DFT results

Within HSE, Cd at the Al position in aluminum nitride (charge 0, spin 1/2, about C3v symmetry, nucleus: N with 4 Al at 1.89 Å, 2.87 Å from the atom with the most spin, mean of 3 alike) is found to have an isotropic hyperfine parameter A_iso of ¹⁴N of 2.82 MHz, a dipolar hyperfine coupling T of ¹⁴N (A∥ = A_iso + 2T) of 2.52 MHz, a quadrupolar coupling constant C_Q for nitrogen-14 of 0.16 MHz, an asymmetry parameter of the electric-field-gradient (EFG) tensor of 0.54, a Voronoi spin population of the atom of 0.044 electrons and an atomic s spin population ρ_s (PAW sphere) of 0.002 electrons.